Task: estimate the rVV10 result for trigonal Al3NAs2 (P-3m1, no. 164).
Answer: mean density of states in a window of roughly ±0.2 eV centred on EF 0.295 states/eV per atom

Task: estimate the r²SCAN result for tetragonal TaCo2Ni (I-4m2, no. 119) (+3% shear deformation between [100] and [001]).
Answer: mean density of states in a window of roughly ±0.2 eV centred on EF 0.503 states/eV per atom, mean carrier speed at the Fermi energy 3.754 10⁵ m/s, electron spin polarization in an energy window around EF -34.16 %, largest single-site spin moment (m_max) 1.415 μB, strain energy per atom 5.050 meV atom⁻¹ and shearing stress 4.435 GPa